DFT results

When ordered TiGe0.25Si1.75 in I212121, #24 is calculated with DFT-r2SCAN, the Drude plasma energy is 4.8 eV, the rms electron speed at EF is 0.59 ×10⁶ m/s, the D(EF) including both spins is 0.37 per eV per atom, the total e–ph coupling constant is 0.30, the transport electron-phonon coupling constant is 0.31 and the energy below which phonons contribute 50% of the transport coupling constant λtr is 30 meV.
When O6PdSrTe in P312, #149 (at T = 300 K) is calculated with DFT-r2SCAN, the median mean free path of heat-carrying phonons is 33 nm, the median vg of heat-carrying phonons is 2.7 km s⁻¹ and the median lifetime of the phonons responsible for heat conduction is 13 ps.
When cubic Ca2Sn is calculated with DFT-r2SCAN, the electronic part of the relative permittivity (εel) is 9.84, the lattice contribution to the static dielectric constant is 5.06, the index of refraction is 3.14, the Δn is 0.000, the normal-incidence reflectivity from ε∞ is 0.267 and the clamped-ion polarisability is 19.1 Å³ per formula unit.
When SSeSi in Ima2, #46 is calculated with r2SCAN+rVV10, the E_hull is 15 meV per atom, the cohesive energy per atom is 4.15 eV/atom and the density is 2.93 g cm⁻³. Experimentally, SSeSi (phase not stated) has a density of 2.67 g/cm³ (orthorhombic, shock-synthesised, X-ray density).
When ScSn2 in I41/amd, #141 is calculated with DFT-r2SCAN, the phonon cutoff energy is 28 meV.
We ran HSE06 with spin–orbit coupling on Sn2SeS in Pmn21 and found that its intrinsic thermopower at 600 K is -218 μV/K and its intrinsic thermopower at 900 K is -178 μV/K.
When LaO24Y15 in C2, #5 is calculated with DFT-r2SCAN, the C11 is 235 GPa, the C12 is 110 GPa, the C13 is 91.3 GPa, the C22 is 218 GPa, the C23 is 113 GPa and the C33 is 238 GPa.
When Ge4Ti5 in Pnma, #62 (at T = 300 K) is calculated with DFT-r2SCAN, the cubic anharmonic force as a percentage of the harmonic force at classical thermal displacements is 14, the Γ_4ph as a percentage of Γ_total for heat-carrying phonons is 4 and the coherences' conductivity κC as a percentage of total lattice thermal conductivity is 6.